Calculated properties

Compound	Symmetry	Case	Theory	Remark	Result
stishovite (silica)	-	-2% uniaxial deformation along [100]	GGA-PBEsol	-	total energy per atom referenced to zero strain 3.194 meV atom⁻¹; axial stress under uniaxial loading (tensile positive) -6.426 GPa
beta-tin	-	-2.4% uniaxial deformation along [100]	GFN1-xTB (tight binding)	doubtful	total energy per atom referenced to zero strain -125.9 meV atom⁻¹; axial stress under uniaxial loading (tensile positive) 9.434 GPa
MnAl₅	P6̄2m	+1.5% biaxial (0001) strain at constant perpendicular cell length	LDA	-	total energy per atom referenced to zero strain 6.033 meV atom⁻¹; half-trace of the in-plane stress tensor (compression negative) 4.397 GPa
ordered Al₀.₈Ga₀.₂N	Immm	biaxial ε∥ = -2.4%, (001) plane	r²SCAN	-	total energy per atom referenced to zero strain 22.04 meV atom⁻¹; half-trace of the in-plane stress tensor (compression negative) -18.08 GPa
ordered Hg₀.₂₅Zn₀.₅Cd₀.₂₅S₀.₂₅Se₀.₇₅	Cm	+1.5% biaxial (001) strain at constant perpendicular cell length	Stillinger-Weber (force field)	-	total energy per atom referenced to zero strain 5.001 meV atom⁻¹; half-trace of the in-plane stress tensor (compression negative) 2.138 GPa
rutile germanium dioxide	P4₂/mnm	[001], [110] shear strain component = +1.5%	GGA-PBEsol	-	total energy per atom referenced to zero strain 0.939 meV atom⁻¹; τ 2.127 GPa
ordered Hg₀.₂₅Zn₀.₇₅Se₀.₅Te₀.₅	P3m1	+1.5% uniaxial deformation along [112̄0]	r²SCAN	-	total energy per atom referenced to zero strain 1.037 meV atom⁻¹; axial stress under uniaxial loading (tensile positive) 0.815 GPa
BaMgBiF	P4/nmm	biaxial ε∥ = +2%, (001) plane	GGA-PBEsol	-	total energy per atom referenced to zero strain 3.997 meV atom⁻¹; half-trace of the in-plane stress tensor (compression negative) 1.201 GPa
ordered Ga₀.₅Al₀.₅BP₂	Amm2	-3% biaxial (001) strain at constant perpendicular cell length	GGA-PBEsol	-	total energy per atom referenced to zero strain 24.71 meV atom⁻¹; half-trace of the in-plane stress tensor (compression negative) -8.929 GPa
In₂BiSbSe₄	P2/m	biaxial ε∥ = +0.8%, (001) plane	PET-OMAD-S (machine-learned potential)	-	total energy per atom referenced to zero strain 0.360 meV atom⁻¹; half-trace of the in-plane stress tensor (compression negative) 0.265 GPa
ordered BaZr₀.₅Ti₀.₅O₃	Fm3̄m	-1.5% uniaxial deformation along [111]	rigid-ion Morse (force field)	-	total energy per atom referenced to zero strain 2.550 meV atom⁻¹; axial stress under uniaxial loading (tensile positive) -3.978 GPa
LiAg₃I₄	I4̄2m	biaxial ε∥ = +3%, (001) plane	PBEsol+D3	-	total energy per atom referenced to zero strain 1.557 meV atom⁻¹; half-trace of the in-plane stress tensor (compression negative) 0.240 GPa
silver tetrachloroaurate	C2/c	+2% biaxial (001) strain at constant perpendicular cell length	rVV10	-	total energy per atom referenced to zero strain 2.577 meV atom⁻¹; half-trace of the in-plane stress tensor (compression negative) 0.777 GPa
Sc3AlN4	C2/m	+1.5% biaxial strain in the (001) plane	PET-MAD-S 1.6 (machine-learned potential)	-	total energy per atom referenced to zero strain 6.646 meV atom⁻¹; half-trace of the in-plane stress tensor (compression negative) 6.489 GPa
wurtzite boron arsenide	P6₃mc	biaxial ε∥ = +0.5%, (101̄0) plane	GFN1-xTB (tight binding)	-	total energy per atom referenced to zero strain 0.787 meV atom⁻¹; half-trace of the in-plane stress tensor (compression negative) 1.927 GPa
stannite Cu₂HgGeS₄	I4̄2m	[001], [110] shear strain component = +1.12%	r2SCAN+SOC	-	total energy per atom referenced to zero strain 0.305 meV atom⁻¹; τ 0.441 GPa